At the DD-RSH-CAM level, F_{i} in zinc telluride (space group F-43m, no. 216) shows a nearest-neighbour distance d_NN of F (neighbour: Zn), charge +1 of 1.98 Å and a nearest-neighbour distance d_NN of F (neighbour: Zn), charge -1 of 2.20 Å.